Calculations on substitutional Mg on the In site (site 7 of 7) in ordered In0.875Al0.125Sb (P1) (substituted fraction x = 1/14) with optB86b-vdW (remark: doubtful: it includes the strain energy of another functional's geometry) yield a substitution energy of -0.20 eV.